Simulation summary

According to PBEsol+DMFT, NiPtCo$_2$Fe$_2$(10$\bar{1}$0) surface [P$\bar{3}$m1] (10.5-Å-thick slab) has a computed energy band gap of 0.00 eV. According to SOGGA, a (010)-oriented slab of scandium aluminate (with a thickness of about 8 Å, orientation given in the ordered crystal's own axes) has an electron affinity (EA) of 1.77 eV.